DFT results

- orthorhombic BaF$_5$Tl in P2$_1$2$_1$2$_1$, orthorhombic: G0W0 from r2SCAN, before the exciton calculated E$_g$ (G0W0, no excitonic correction) 5.59 eV
- LaAuO3 in Pnma: G0W0 from r2SCAN, before the exciton calculated E$_g$ (G0W0, no excitonic correction) 2.69 eV
- triclinic GeH$_3$N$_2$NaO$_3$Rb$_4$ in P$\bar{1}$, triclinic: G0W0 from r2SCAN, before the exciton calculated E$_g$ (G0W0, no excitonic correction) 4.44 eV
- trigonal F$_2$O$_3$Si$_2$ in P321, trigonal: G0W0 from r2SCAN, before the exciton calculated E$_g$ (G0W0, no excitonic correction) 10.82 eV
- tetragonal perovskite BTO: G0W0 from r2SCAN, before the exciton calculated E$_g$ (G0W0, no excitonic correction) 3.51 eV
- tetragonal AlLiMg$_2$Te$_4$ in I$\bar{4}$2m, tetragonal: G0W0 from r2SCAN, before the exciton calculated E$_g$ (G0W0, no excitonic correction) 4.08 eV
- orthorhombic IrLaO$_3$ in Pnma, orthorhombic: G0W0 from r2SCAN, before the exciton calculated E$_g$ (G0W0, no excitonic correction) 2.01 eV
- triclinic BeF$_{30}$Mg$_4$Si$_5$ in P1, triclinic: G0W0 from r2SCAN, before the exciton calculated E$_g$ (G0W0, no excitonic correction) 13.33 eV
- monoclinic Ac$_2$I$_3$N in C2/m, monoclinic: G0W0 from r2SCAN, before the exciton calculated E$_g$ (G0W0, no excitonic correction) 2.38 eV
- triclinic B$_2$Ba$_2$F$_{14}$Si in P1, triclinic: G0W0 from r2SCAN, before the exciton calculated E$_g$ (G0W0, no excitonic correction) 13.05 eV
- CaBe(CO3)2 in C2/c: G0W0 from r2SCAN, before the exciton calculated E$_g$ (G0W0, no excitonic correction) 8.94 eV
- monoclinic B$_3$N$_8$P$_3$ in Cc, monoclinic: G0W0 from r2SCAN, before the exciton calculated E$_g$ (G0W0, no excitonic correction) 5.70 eV
- tetragonal Br$_4$KTl in I4$_1$/a, tetragonal: G0W0 from r2SCAN, before the exciton calculated E$_g$ (G0W0, no excitonic correction) 3.82 eV
- monoclinic Ba$_2$O$_4$PdZn in C2/c, monoclinic: G0W0 from r2SCAN, before the exciton calculated E$_g$ (G0W0, no excitonic correction) 2.69 eV
- rhombohedral CaF$_{12}$Si$_2$Sr in R$\bar{3}$, rhombohedral: G0W0 from r2SCAN, before the exciton calculated E$_g$ (G0W0, no excitonic correction) 12.85 eV
- Na2TeO3 in P21/c: G0W0 from r2SCAN, before the exciton calculated E$_g$ (G0W0, no excitonic correction) 5.72 eV